Formula	Symmetry	Theory	Remark	Result
barium lanthanum titanium oxide BaLa2TiO6	R3, rhombohedral	PBEsol	-	elastic constant C13 62.35 GPa; elastic constant C33 90.76 GPa; elastic constant C44 29.01 GPa; Poisson's ratio (Hill average) 0.345; longitudinal speed of sound in a polycrystal 4.898 km/s; transverse speed of sound in a polycrystal 2.380 km/s
strontium magnesium selenide SrMgSe2	R3m, rhombohedral	PBEsol	-	elastic constant C13 26.62 GPa; elastic constant C33 121.3 GPa; elastic constant C44 28.68 GPa; Poisson's ratio (Hill average) 0.267; longitudinal speed of sound in a polycrystal 4.501 km/s; transverse speed of sound in a polycrystal 2.538 km/s
VPd2Au intermetallic	P4/mmm, tetragonal	LDA	-	elastic constant C13 173.3 GPa; elastic constant C33 288.8 GPa; elastic constant C44 80.33 GPa; Poisson's ratio (Hill average) 0.354; longitudinal speed of sound in a polycrystal 4.840 km/s; transverse speed of sound in a polycrystal 2.303 km/s
YTlSTe	R3m, rhombohedral	LDA	-	elastic constant C13 29.66 GPa; elastic constant C33 61.67 GPa; elastic constant C44 19.01 GPa; Poisson's ratio (Hill average) 0.297; longitudinal speed of sound in a polycrystal 3.225 km/s; transverse speed of sound in a polycrystal 1.733 km/s
potassium lithium zinc selenide KLiZnSe2	I-4m2, tetragonal	PBEsol	-	elastic constant C13 14.36 GPa; elastic constant C33 48.76 GPa; elastic constant C44 9.55 GPa; Poisson's ratio (Hill average) 0.271; longitudinal speed of sound in a polycrystal 3.570 km/s; transverse speed of sound in a polycrystal 2.000 km/s
BeMn3Te4	P3m1	PBEsol	not the ground state	elastic constant C13 32.59 GPa; elastic constant C33 86.48 GPa; elastic constant C44 10.08 GPa; largest spin moment on one atom 4.345 μB; Poisson's ratio (Hill average) 0.353; longitudinal speed of sound in a polycrystal 3.313 km/s
AuInSn2	P4mm	PBEsol	-	elastic constant C13 55.61 GPa; elastic constant C33 75.32 GPa; elastic constant C44 2.06 GPa; Drude plasma energy (mean over directions) 8.575 eV; Drude plasma energy (in the basal plane) 8.971 eV; Drude plasma energy (along c) 7.721 eV
MgSc2In intermetallic	P4/mmm, tetragonal	PBEsol	-	elastic constant C13 55.56 GPa; elastic constant C33 85.40 GPa; elastic constant C44 62.86 GPa; Drude plasma energy (mean over directions) 3.328 eV; Drude plasma energy (in the basal plane) 3.586 eV; Drude plasma energy (along c) 2.740 eV
hafnium niobium arsenide Hf2NbAs	P4/mmm, tetragonal	PBEsol	-	elastic constant C13 88.98 GPa; elastic constant C33 238.6 GPa; elastic constant C44 80.36 GPa; Poisson's ratio (Hill average) 0.276; longitudinal speed of sound in a polycrystal 4.555 km/s; transverse speed of sound in a polycrystal 2.534 km/s
LiAgGa2Te4	I-42m	PBEsol	-	elastic constant C13 30.62 GPa; elastic constant C33 53.42 GPa; elastic constant C44 16.84 GPa; Poisson's ratio (Hill average) 0.330; longitudinal speed of sound in a polycrystal 3.288 km/s; transverse speed of sound in a polycrystal 1.657 km/s
zinc indium gallium telluride ZnInGaTe4	I-4, tetragonal	PBEsol	-	elastic constant C13 23.75 GPa; elastic constant C33 48.14 GPa; elastic constant C44 24.74 GPa; Poisson's ratio (Hill average) 0.257; longitudinal speed of sound in a polycrystal 3.161 km/s; transverse speed of sound in a polycrystal 1.808 km/s
Hf2WPd intermetallic	P4/mmm, tetragonal	PBEsol	-	elastic constant C13 131.9 GPa; elastic constant C33 237.1 GPa; elastic constant C44 73.18 GPa; Poisson's ratio (Hill average) 0.335; longitudinal speed of sound in a polycrystal 4.158 km/s; transverse speed of sound in a polycrystal 2.070 km/s